First-principles data

Formula	Space group	Theory	Heat of formation [eV/atom]
Zr8NiCu3	P4/mmm	r2SCAN	-0.16
tetragonal La-1111	-	r2SCAN	-2.01
Cu12Au3Zn	P4/mmm	r2SCAN	-0.04
CaCrFeC2	I-4m2	r2SCAN	-0.01